r²SCAN+D4 gives Sb8Te9 (R-3m) a net magnetic moment of 0.00 μB per atom.
DFT (r2SCAN) gives Sr7Mg16TiO24 (Fmm2) (remark: the magnetic order is undecided) a net magnetic moment of 0.04 μB per atom.
DFT (r2SCAN) gives CaMg6Zn2 (P-31m) a net magnetic moment of 0.00 μB per atom.
DFT (r2SCAN) gives Pr2Si4Tb3 (P2_1/c, No. 14) (remark: 4f moments left out; the magnetic order is undecided) a net magnetic moment of 0.12 μB per atom.
DFT (r2SCAN) predicts that GePd2Tb (Pnma, No. 62) (remark: 4f moments left out) has a net magnetic moment of 0.00 μB per atom.
hybrid DFT (HSE06) gives HfO4V (C2/m, No. 12) (remark: the magnetic order is undecided) a net magnetic moment of 0.00 μB per atom.
DFT (r2SCAN) gives BiHf15N8 (Imm2) a net magnetic moment of 0.00 μB per atom.
r²SCAN+rVV10 predicts that Lu(ClO4)3·3H2O (P-1) has a net magnetic moment of 0.00 μB per atom.
DFT (r2SCAN) gives AlPdSn (F-43m, No. 216) a net magnetic moment of 0.00 μB per atom.
DFT (r2SCAN) predicts that NbPd40Sn8Y7 (I4/mmm, No. 139) has a net magnetic moment of 0.00 μB per atom.
DFT (r2SCAN) predicts that Ba2PrTaO6 (R-3) (remark: 4f moments left out) has a net magnetic moment of 0.00 μB per atom.
DFT (r2SCAN) predicts that FeP4 (C222_1, No. 20) has a net magnetic moment of 0.00 μB per atom.
r²SCAN+U gives PbMn24Si7O32F16 (Cm) a net magnetic moment of 0.00 μB per atom.
r²SCAN+U gives perovskite CrGdO3 (remark: the magnetic order is undecided) a net magnetic moment of 0.00 μB per atom.
DFT (r2SCAN) predicts that In16SbTi47 (Cm, No. 8) (remark: the magnetic order is undecided) has a net magnetic moment of 0.03 μB per atom.
DFT (r2SCAN) gives HfO4Zn2 (C2/m, No. 12) a net magnetic moment of 0.00 μB per atom.
DFT (r2SCAN) gives Ga2Mn5Si (C2/m, No. 12) a net magnetic moment of 0.87 μB per atom.
DFT (r2SCAN) predicts that Ba2LaNbO6 (C2/m) has a net magnetic moment of 0.00 μB per atom.
hybrid DFT (HSE06) gives AgCu15O16Sr8 (C2/m, No. 12) a net magnetic moment of 0.00 μB per atom.
DFT (r2SCAN) gives spinel CdSe4Y2 (Fd-3m, No. 227) a net magnetic moment of 0.00 μB per atom.
hybrid DFT (HSE06) gives BiLaO4 (C2/c, No. 15) a net magnetic moment of 0.00 μB per atom.
DFT (r2SCAN) predicts that YTi2Fe9 (R-3m) has a net magnetic moment of 1.47 μB per atom.
r²SCAN+rVV10 gives LiSbF4 (P21/c) a net magnetic moment of 0.00 μB per atom.
r²SCAN+rVV10 gives Lu2CdSe4 (Fd-3m) a net magnetic moment of 0.00 μB per atom.